DFT results

With r2SCAN+rVV10, we obtain for AuNb2Te4 (C2/m) a DOS at the Fermi level (SOC included) of 0.58 per eV per atom.
Calculations on Cr₂RhPt₉ (P4/mmm, tetragonal) with r²SCAN yield a DOS at the Fermi level (SOC included) of 1.26 per eV per atom and a cohesion energy calculated with SO coupling of 5.10 eV atom⁻¹.
With r²SCAN, we obtain for Rh₂Ir (I4/mmm, tetragonal) a DOS at the Fermi level (SOC included) of 1.04 per eV per atom and a cohesion energy calculated with SO coupling of 5.66 eV atom⁻¹.
Calculations on Y₇Ru₂Te₂ (Imm2, orthorhombic) with r²SCAN yield a DOS at the Fermi level (SOC included) of 0.52 per eV per atom.
With r2SCAN+rVV10, we obtain for NiTh₅Se₄ (I4/m, tetragonal) a DOS at the Fermi level (SOC included) of 0.64 per eV per atom.
With r²SCAN, we obtain for Gd₂IrPb (P4/mmm, tetragonal) a DOS at the Fermi level (SOC included) of 0.52 per eV per atom.
Calculations on ScMgAu2Si2 (P-6m2) with r²SCAN yield a DOS at the Fermi level (SOC included) of 0.30 per eV per atom.
With r²SCAN, we obtain for La₂Co₂SnC (Immm, orthorhombic) a DOS at the Fermi level (SOC included) of 0.84 per eV per atom.
Calculations on InGa₂Bi₂ (P4/mbm, tetragonal) with r2SCAN+rVV10 yield a DOS at the Fermi level (SOC included) of 0.43 per eV per atom.
With r2SCAN+rVV10, we obtain for CdSnSbAs (I2₁2₁2₁, orthorhombic) a DOS at the Fermi level (SOC included) of 0.002 per eV per atom.
With r²SCAN, we obtain for La₂TiRh₄Sb₃ (P-4m2, tetragonal) a DOS at the Fermi level (SOC included) of 0.66 per eV per atom.
With r²SCAN, we obtain for Ti₂Ta₄C₃P₃ (C2/c, monoclinic) a DOS at the Fermi level (SOC included) of 0.23 per eV per atom and a cohesion energy calculated with SO coupling of 7.03 eV atom⁻¹.
Calculations on ScNiPtAl (F-43m) with r²SCAN yield a DOS at the Fermi level (SOC included) of 0.32 per eV per atom and a cohesion energy calculated with SO coupling of 5.25 eV atom⁻¹.
With r²SCAN, we obtain for HfRuGa₅ (P4/mmm, tetragonal) a DOS at the Fermi level (SOC included) of 0.36 per eV per atom.
Calculations on BaScSb (P4/nmm, tetragonal) with r2SCAN+rVV10 yield a DOS at the Fermi level (SOC included) of 0.58 per eV per atom.
With r²SCAN, we obtain for Ni₅Rh₂Pt₂ (C2/m, monoclinic) a DOS at the Fermi level (SOC included) of 1.01 per eV per atom and a cohesion energy calculated with SO coupling of 4.89 eV atom⁻¹.
Calculations on SrMgCuSn₂ (I-4m2, tetragonal) with r²SCAN yield a DOS at the Fermi level (SOC included) of 0.22 per eV per atom.
Calculations on Co₂Rh₃Pt₄ (C2/m, monoclinic) with r²SCAN yield a DOS at the Fermi level (SOC included) of 0.94 per eV per atom and a cohesion energy calculated with SO coupling of 5.13 eV atom⁻¹.
Calculations on Zr₂MoIr (P4/mmm, tetragonal) with r²SCAN yield a DOS at the Fermi level (SOC included) of 0.68 per eV per atom.
With r²SCAN, we obtain for MnPd₅Sn (P4/mmm, tetragonal) a DOS at the Fermi level (SOC included) of 0.42 per eV per atom.
Calculations on TiFeNiSn (F-43m, cubic) with r²SCAN yield a DOS at the Fermi level (SOC included) of 0.55 per eV per atom.
With r²SCAN, we obtain for Sc₅In₂Bi (I4/mcm, tetragonal) a DOS at the Fermi level (SOC included) of 0.69 per eV per atom.
With r²SCAN, we obtain for HfCrAs (P-62m) a DOS at the Fermi level (SOC included) of 0.60 per eV per atom.
With r2SCAN+rVV10, we obtain for Mn₂CrTe₆ (P-31m, trigonal) a DOS at the Fermi level (SOC included) of 0.23 per eV per atom.